Simulation summary

Crystal; System; Functional; Remark; log10 of the uptake rate on H-terminated Ge normalized to that on SiO₂ at 150 °C; log10 of the uptake rate on H-terminated Ge normalized to that on SiO₂ at 250 °C; log10 of the uptake rate on H-terminated Ge normalized to that on SiO₂ at 350 °C
hydrogen-terminated germanium (100) (2×1, one hydrogen per dimer atom) compared to amorphous SiO₂ with 4.1 OH groups per square nanometer; initial uptake of Mo(CO)6 with no inhibitor, precursor partial pressure 10 Pa; transition-state theory on rev-vdW-DF2//r2SCAN+rVV10 (no better than guessing on published processes); "this method missed its lab check on sticking probabilities; first steps on ideal surfaces, not a film's selectivity; one patch of a glass that a learned potential made; the slab has a lower form; this approach missed its lab check on selectivity"; -4.2; -3.1; -2.4